{"formula": "Sr₃Ag₂Fe₂O₅S₂", "sg": "I4/mmm, No. 139", "case": "neutral O vacancy (VO) (site 2 of 2), 28-atom cell", "xc": "GGA-PBEsol", "remark": "not the ground state", "density of electronic states g(E) within roughly 0.4 eV on either side of the Fermi level [states/eV per atom]": 0.338, "spin polarisation in the vicinity of the Fermi level [%]": -47.50, "total spin magnetic moment of the cell [Bohr magnetons]": 14.08, "largest atomic spin magnetic moment [Bohr magnetons]": 2.917}
{"formula": "CrPd2Au", "sg": "P4/mmm", "case": "W substituting for Cr, 1 in 8", "xc": "r2SCAN meta-GGA", "density of electronic states g(E) within roughly 0.4 eV on either side of the Fermi level [states/eV per atom]": 0.695, "spin polarisation in the vicinity of the Fermi level [%]": 69.22, "total spin magnetic moment of the cell [Bohr magnetons]": 26.77, "largest atomic spin magnetic moment [Bohr magnetons]": 3.749}
{"formula": "Nb₂PtNi", "sg": "I4/mmm, No. 139", "xc": "GGA-PBEsol", "density of electronic states g(E) within roughly 0.4 eV on either side of the Fermi level [states/eV per atom]": 0.738}
{"formula": "Y₁₀Ga₃As₃", "sg": "P6̄2m, No. 189", "xc": "MS2", "density of electronic states g(E) within roughly 0.4 eV on either side of the Fermi level [states/eV per atom]": 0.664}
{"formula": "cubic rhenium(VI) oxide", "case": "As dopant on an O site (AsO), 1 in 24", "xc": "r2SCAN meta-GGA", "density of electronic states g(E) within roughly 0.4 eV on either side of the Fermi level [states/eV per atom]": 0.260}
{"formula": "Ca5Pt2", "sg": "P-1", "case": "Y substituting for Ca (10-fold site), 1 in 20", "xc": "GGA-PBEsol", "density of electronic states g(E) within roughly 0.4 eV on either side of the Fermi level [states/eV per atom]": 0.586}
{"formula": "Rh₄Co₅", "sg": "I4/mmm, No. 139", "case": "Fe dopant on a Co site (FeCo) (next to 8 Co and 4 Rh), 1 in 15", "xc": "BEEF-vdW", "density of electronic states g(E) within roughly 0.4 eV on either side of the Fermi level [states/eV per atom]": 1.430, "spin polarisation in the vicinity of the Fermi level [%]": -26.51, "total spin magnetic moment of the cell [Bohr magnetons]": 33.81, "largest atomic spin magnetic moment [Bohr magnetons]": 2.719}
{"formula": "Ru₂Al₃", "sg": "I4/mmm, No. 139", "case": "Na dopant on a Ru site (NaRu), 1 in 10", "xc": "r²SCAN+SOC", "density of electronic states g(E) within roughly 0.4 eV on either side of the Fermi level [states/eV per atom]": 0.296}